First-principles data

CaCu3Ge4O12 [Im-3]; r²SCAN+rVV10; net magnetic moment 0.15 μB per atom
Sr-Ga-Al compound SrGa2Al6 [P4/mmm], Ni dopant on an Al site (NiAl) (site 2 of 3), 1 in 24; GGA-PBEsol (remark: doubtful); density of states within about 0.4 eV of the Fermi level 0.399 states/eV per atom
Ir-Pt compound Ir3Pt [R-3m], (11-20) facet, 4.1 Å film; r²SCAN+rVV10; density of states within about 0.2 eV of the Fermi level 1.933 states/eV per atom
gold indium antimonide AuIn4Sb [R-3m], (11-20) facet, 6.9 Å film; HSE12s; density of states within about 0.2 eV of the Fermi level 0.396 states/eV per atom